Calculated properties

Calculations on the aqueous cleavage of the Si-N bond of Si(OH)2-NH in the ring Si(OH)2NH(SiH2NH) (a cluster model of silicon nitride) by HF with H3O⁺ (1 M pre-complexed etchant, +3 explicit H2O, associative route, alternative to the lowest route found) with r2SCAN-D4/SMD//B3LYP-D4 (remark: this method missed its lab check; rough, as a constrained structure stands in for a saddle; ωB97M-V's Si-N barriers are far below those from measured etch rates) yield a Gibbs energy barrier at 25 °C (largest rise from the reactants or any minimum reached first) of 13.1 kJ/mol.